Simulation summary

compound & symmetry & theory & E$_{onset}$ (α = 10 μm⁻¹) [eV] & reflectance at 589 nm [%] & RI at 589 nm & k (589 nm) & RI at 193 nm & k (193 nm) \\
\hline
La4Cu4S7O & R3m & evGW0@PBEsol & 2.900 & 20.03 & 2.620 & 0.000 & 2.071 & 1.274 \\